Simulation summary

At the r²SCAN level, tetragonal Nb4N3 (after r2SCAN structural relaxation) shows a mean Fermi velocity of 6.58 ×10⁵ m/s.

According to PBEsol on HSE06 geometries, the V_C–V_Si center in 4H-SiC in P6_3mc (4H polytype, charge -1, spin 1/2, on the quasi-cubic site of C and the quasi-cubic site of Si, about Cs symmetry, nucleus: Si with 4 C at 1.80 to 1.92 Å, 4.84 Å from the atom with the most spin, mean of 2 alike) (remark: a mean over unlike nuclei or directions; the isotropic part lacks core polarization) has an isotropic ²⁹Si hyperfine coupling a of 3.34 MHz and an axial ²⁹Si hyperfine coupling b (A∥ = a + 2b) of -0.75 MHz.

At the HISS level, the Ir_i defect in β-Si3N4 (spin-polarized, total moment 1 μB at charge state +2 and 2 μB at charge state +1) (remark: this method missed its lab check) shows a transition level above valence band (+2/+1) of 1.96 eV and a transition level below conduction band (+2/+1) of 4.67 eV.

According to ωB97M-V//ωB97X-D3(BJ), the gas-phase dissociation Ti(OtBu)⁺ (rearranged) → Ti⁺ + OtBu (remark: not checked against measurements; unsure, as CCSD(T) disagrees) has a dissociation energy at 0 K of 4.52 eV.